{"compound": "fluorinated m-HfO₂(1̄11) (18.3 F/nm²)", "system": "one impact of a neutral 50 eV Xe atom, incident along the normal, on a line that passes 1.14 Å from F 1.0 Å above the top and 1.30 Å from Hf 0.5 Å below the top, slab at 0 K", "method": "r2SCAN+rVV10 on r2SCAN geometries", "remark": "not checked against measurements; one trajectory, not a mean", "net impact-induced energy change after slab relaxation, counting departed species at rest and taking the unimpacted slab plus free projectile as zero [eV]": 3.91}
{"compound": "low-cristobalite SiO₂(101) (single-silanol coverage: 4.9 nm⁻²)", "system": "band of the antisymmetric deformation of CH3 bonded to C (mixed with the scissor of CH2 bonded to C and N; 2 modes per cell) at the reacting site before the step O-Hf(NEtMe)(OH)2* + H2O → O-Hf(OH)3* + HNEtMe (earlier: Hf(NEtMe)4 binds at O-H and loses NEtMe as HNEtMe, then H2O replaces the grafted group's NEtMe with OH, releasing HNEtMe (twice)), 1.6 nm² cell", "method": "rev-vdW-DF2", "remark": "not checked against measurements", "infrared intensity I⊥ (per cell, field perpendicular to the surface plane) [km/mol]": 1.2}
{"compound": "hydrogen-terminated Si(001)-2×1 surface", "system": "reaction SiCl4(g) + H* → SiCl3* + HCl(g) (exchange with a surface group; the two bonds swap partners) at a surface Si atom, 2.36 nm² cell", "method": "HSE06-D3(BJ)//r2SCAN+rVV10", "remark": "not checked against measurements", "activation barrier from the adsorbed state [eV]": 1.99, "ΔETS with reactants at infinite separation as reference [eV]": 1.54, "ΔE‡_rev (adsorbed products) [eV]": 1.57, "effective energy barrier including the desorption step (largest climb from any state to any later state) [eV]": 1.99}